Simulation summary

Calculations on the band of the C-H stretch of CH3 bonded to N (one mode per cell) at the reacting site after the step Hf-O-H* + Hf(NMe2)4 → Hf-O-Hf(NMe2)3* + HNMe2 (earlier: HfCl4 binds at O-H and loses Cl as HCl, then H2O replaces the grafted group's Cl with OH, releasing HCl (three times)) on α-cristobalite SiO₂(101) with a single-silanol density of 4.9 nm⁻² (slab model with a cell area of 1.6 nm²) with rev-vdW-DF2 (remark: such values missed their lab check in r2SCAN+rVV10; the product may have lower forms) yield a vibrational frequency in the harmonic approximation of 2932 cm^-1.